DFT results

With HSE06 on r2SCAN geometries, we obtain for an O atom (bonded to 2 In and 1 Ga; 2.83 Å from the defect) at an O vacancy holding one H (charge -1; as H on metal; the missing O was bonded to 2 In and 2 Zn; nearest metals Zn at 2.1 Å, In at 2.2 Å, In at 2.3 Å, Zn at 2.3 Å and Ga at 3.4 Å) in reduced-density amorphous InGaZnO4 (ρ = 5.24 g cm⁻³) (remark: such values missed their lab check; a learned potential made the glass; it may ionize in a larger cell; metals trap two of the electrons, and in HSE06 such forms are almost never as stable as charge +1) a quadrupole coupling C_Q of ¹⁷O of 5.46 MHz.